Computed values

Crystal; Space group; System; Method; Average volume per atom [Å3/atom]
In2Ir2B; Immm; -; r2SCAN meta-GGA; 16
Al3GaP3N; Amm2; -; BEEF-vdW; 18
CsClF6; R-3m; [11-20] axis strained uniaxially by -2%; r2SCAN+rVV10; 17
Zn2Hg4S3Se3; P3m1; -; GGA-PBEsol; 25